Simulation summary

amorphous form of InGaZnO$_4$, Ga atom (with a share of the trapped electrons; neighbours O at 1.89, 1.96 and 1.96 Å; nearest metal Ga at 2.51 Å; 1.84 Å from the defect) at an O vacancy (charge 0; the missing O was bonded to 1 In and 2 Ga; nearest metals Ga at 1.6 Å, Ga at 1.8 Å, In at 2.3 Å, Zn at 2.9 Å and Zn at 3.0 Å)
functional: r2SCAN
remark: not checked against measurements; a learned potential made the glass; with the core hole its sign may differ
initial-state Ga 1s core-level binding energy shift relative to the Ga average in the defect-free film: 0.21 eV
defect-induced initial-state shift in the Ga 1s binding energy of the same atom: -0.01 eV

gas-phase oxidative addition of NH$_3$ to Rh(CH$_2$CHCH$_2$)(CO) to form RhH(CH$_2$CHCH$_2$)(NH$_2$)(CO)
functional: transition-state theory with Eckart tunneling on ωB97M-V//ωB97X-D3(BJ)
remark: this method missed its lab check on rates; may be far slower at low pressure; the pair may be trapped as a complex
log10 rate constant (cm3 molecule-1 s-1, 100 °C, high-P limit): -18.6
log10 rate constant (cm3 molecule-1 s-1, 200 °C, high-P limit): -17.6
log10 rate constant (cm3 molecule-1 s-1, 300 °C, high-P limit): -16.9
log10 rate constant (cm3 molecule-1 s-1, 400 °C, high-P limit): -16.4

bare cobalt(0001), reaction [C6H17N2Si]* + Ru(EtCp)2 → EtCp* + [C6H17N2Si]Ru(EtCp)* (Ru(EtCp)2 = bis(ethylcyclopentadienyl)ruthenium) at a full inhibitor layer of bis(dimethylamino)dimethylsilane (bound by SiMe2(NMe2)2 → SiC6H17N2* + ½ H2; 0.7 per nm²), 1.47 nm² cell, gas at 10 Pa
functional: transition-state theory on optB88-vdW//r2SCAN+rVV10
remark: not checked against measurements; from a constrained structure, not a true saddle; the product can fall back, so it assumes a further step that takes 1 s; with estimated vibrations
common logarithm of the net per-site reaction rate in s⁻¹ at 150 °C, competition from other reactions ignored: -15.0
common logarithm of the net per-site reaction rate in s⁻¹ at 250 °C, competition from other reactions ignored: -12.9
common logarithm of the net per-site reaction rate in s⁻¹ at 350 °C, competition from other reactions ignored: -12.8

benzotriazole adsorbed on bare RuO2(110), coverage 0.85 per nm², intact
functional: rev-vdW-DF2
remark: the same calculation in r2SCAN+rVV10 missed its lab check; at best metastable, as a reacted form is lower in r2SCAN+rVV10
electronic adsorption energy ΔE$_{ads}$, exothermic negative: -2.13 eV

NiPdGe (space group P4/nmm), r2SCAN structure
functional: LAK
ballistic conductance per unit area across the (001) plane: 0.252 ×10¹⁵ S/m²
ballistic conductance per unit area across the (100) plane: 0.294 ×10¹⁵ S/m²
ballistic conductance per unit area across the (110) plane: 0.288 ×10¹⁵ S/m²
ballistic conductance per unit area across the (101) plane: 0.286 ×10¹⁵ S/m²
ballistic conductance per unit area across the (111) plane: 0.277 ×10¹⁵ S/m²

ZnEt2 adsorbed on Ru(0001), with a full layer of H in fcc hollows, coverage 0.63 per nm², intact
functional: r2SCAN+rVV10
adsorbate charge state from Bader charge analysis (net charge, electron gain negative): -0.01 e
Φ(with adsorbate) − Φ(without adsorbate): -0.08 eV

Si, Sn$_{\mathrm{Si}}$–N$_{\mathrm{i}}$ center, in its lowest form at each charge
functional: r2SCAN
remark: one charge would lose its carrier to a band
ε(0/-) − E$_v$: 0.80 eV
rate of change with pressure of E$_T$ − E$_V$ for the (0/-1) level: -18 meV/GPa
pressure coefficient of E$_C$ − ε(0/-1): 0 meV/GPa

gas-phase ion-pair formation e⁻ + AlCl2(OSiMe3) → AlCl(OSiMe3)⁺ (rearranged) + Cl⁻ + e⁻
functional: ωB97M-V//ωB97X-D3(BJ)
remark: not checked against measurements
minimum energy thermochemically required for the reaction at 0 K: 8.15 eV

SiF$_2$N(CH$_3$)$_2$* decomposition to N(CH$_3$)$_2$* + SiF$_2$* on an Ni-terminated δ-Ni$_2$Si(100) slab with axes labelled so that b < a < c
functional: harmonic transition-state theory on optB88-vdW//rev-vdW-DF2
remark: the same calculation in rev-vdW-DF2 missed its lab check on barriers; a lower minimum than the products' lies just after the saddle
lg(k$_{rev}$/s⁻¹) at 300 °C, site-normalised, unit coverages: 8.1

bare copper(111), reaction [C5H7O2]* + Hf(NMe2)4 → NMe2* + [C5H7O2]Hf(NMe2)3* (Hf(NMe2)4 = tetrakis(dimethylamido)hafnium) at a full inhibitor layer of acetylacetone (enol) (bound by Hacac → C5H7O2* + ½ H2; 2.7 per nm²), less one molecule per cell,, 1.48 nm² cell
functional: r2SCAN+rVV10
remark: not checked against measurements; from a constrained structure, not a true saddle
saddle-point energy relative to the isolated reactants: -1.23 eV
energy barrier with respect to the adsorbed state: 0.03 eV

ZrO$_2$ (polar orthorhombic, No. 29) doped with Sc on 6.25% of cation sites and F on 3.12% of anion sites, stress-free, one quasi-random Zr30Sc2O62F2 cell
functional: r2SCAN+rVV10
crystal volume per cation-sublattice site: 33.87 Å^3
mean polar off-site displacement of the anion sublattice from fluorite: 0.286 Å

quartz (SiO$_2$) (space group No. 154), C$_{\mathrm{O}}$–C$_{\mathrm{O}}$ center, charge -1, spin 1/2, about C1 symmetry, nucleus: O with 2 Si at 1.60 to 1.65 Å, 2.86 Å from the atom with the most spin
functional: r2SCAN on HSE06 geometries
remark: in a test radical the isotropic part was over 25% off the all-electron value
isotropic ¹⁷O HFCC: -12.8 MHz
anisotropic part b of the ¹⁷O hyperfine interaction (A∥ = a$_{iso}$ + 2b): -4.00 MHz